Calculated properties

bare W(110) slab, surface W atom (bonded to H and 10 W; level with the adsorbate-free surface's top heavy atom; one of 3 alike) beside reacted Ta(NMe2)5 (split into C8H24N4Ta (on W) and C2H6N (on W)), coverage 0.88 per nm² | r²SCAN on r²SCAN+rVV10 geometries (remark: other products may be lower) | atoms-in-molecules (AIM) charge on W in the ground state: -0.03 e | Q_Bader of W (final state, incl. core-hole charge): -0.60 e | initial-state W 4f7/2 CLS range over like atoms (max − min): 0.07 eV